Simulation summary

According to r2SCAN+rVV10, the reaction Sn (adatom) + Si (top layer) → Sn (top layer) + Si (adatom) (incorporation of an adatom) on clean Si(001)-2×1 with +3.0% in-plane biaxial strain (2.51 nm² slab cell) has an average Sn–host bond length for Sn in the top layer of 2.70 Å.